VW in Fd-3m, biaxial ε∥ = -0.75%, (111) plane / HSE06 hybrid DFT / DOS within ~0.2 eV of EF 0.726 states/eV per atom / mean magnitude of the group velocity on the Fermi surface 6.175 10⁵ m/s / E(ε) − E(0) -1.799 meV per atom / mean in-plane normal stress in the tension-positive convention 2.123 GPa
AgCoP in F-43m, on the lattice of RhCoP / HSE12s / DOS within ~0.2 eV of EF 0.266 states/eV per atom / spin polarization around the Fermi energy 4.61 % / largest single-site spin moment (m_max) 1.769 μB